Calculated properties

| Formula | Case | Theory | Remark | TS energy vs. gas-phase reactant [eV] |
|---|---|---|---|---|
| reaction Ru(Me-amd)2(CO)2* → Ru(Me-amd)2(CO)* + CO* on Ru(10-15) precovered with 11.8 H per nm² | 1.69 nm² cell, Me-amd: N,N'-dimethylacetamidinate | r2SCAN+rVV10//rev-vdW-DF2 | the same calculation in rev-vdW-DF2 missed its lab check on clean surfaces' barriers; any barrier to entering the layer is left out; DFT didn't follow the whole path | -4.52 |